Simulation summary

| compound | case | functional | remark | reaction energy ΔEr with non-interacting reactants and non-interacting products [eV] |
|---|---|---|---|---|
| a Si dangling bond (backed by two Si and one O) near the interface of SiO2 on Si(001) under 1.5% biaxial tension | 0.7 Å into the Si from interface 2, total charge 0, reaction: Si• + H2 → Si-H + H | r2SCAN+rVV10 | one path at one site in one model; the same calculation in HSE06 missed its lab check | 1.24 |
| SiO2 on Si0.75Ge0.25(110) strained to Si | Si dangling bond (backed by three Si, a centre of the Pb family) near the interface, 0.7 Å into the Si0.75Ge0.25 from interface 2, total charge 0, reaction: Si• + H2 → Si-H + H | r²SCAN | one path at one site in one model; the same calculation in HSE06 missed its lab check | 1.30 |
| a Ge dangling bond (backed by two Si and one Ge) near the interface of SiO2 on relaxed Si0.25Ge0.75(001) | 1.4 Å into the Si0.25Ge0.75 from interface 1, total charge 0, reaction: Ge• + HCl → Ge-Cl + H | LC-ωPBE | one path at one site in one model; not checked against measurements | 1.51 |
| silicon dangling bond with two Si neighbors and one O neighbor, near the interface of a HfO2/SiO2 bilayer on Si(001) | 0.6 Å into the Si from interface 1, the upper (001) face of Si against SiO2, total charge 0, reaction: Si• + HF → Si-F + H | HSE | one path at one site in one model; not checked against measurements | -0.02 |
| Ge dangling bond backed by two Si and one Ge near the interface of SiO2 on relaxed Si0.5Ge0.5(001) | 0.5 Å into the Si0.5Ge0.5 from interface 2, total charge 0, reaction: Ge• + HF → Ge-F + H | r²SCAN | one path at one site in one model; not checked against measurements | 1.04 |
| a C dangling bond (backed by three Si) near the interface of SiO2 on the polar faces of 4H-SiC | 0.8 Å into the 4H-SiC from interface 2, the C face, (000-1), of 4H-SiC against SiO2, total charge 0, reaction: C• + HCl → C-Cl + H | r²SCAN | one path at one site in one model; not checked against measurements | 2.89 |
| an As dangling bond (backed by one As, one Ga and one In) near the interface of Al2O3 on As-terminated In0.5Ga0.5As(001) | 1.4 Å into the In0.5Ga0.5As from interface 2, the lower As-terminated (001) face of In0.5Ga0.5As against Al2O3, total charge 0, reaction: As-H + HCl → As-Cl + H2 | HISS | one path at one site in one model; not checked against measurements | 0.46 |
| a Si dangling bond (backed by two Ge and one O) near the interface of HfO2/SiO2 on Si0.75Ge0.25(001) strained to Si | 0.4 Å into the Si0.75Ge0.25 from interface 4, the lower (001) face of Si0.75Ge0.25 against SiO2, total charge 0, reaction: Si-H + HCl → Si-Cl + H2 | r²SCAN | one path at one site in one model; not checked against measurements | -0.90 |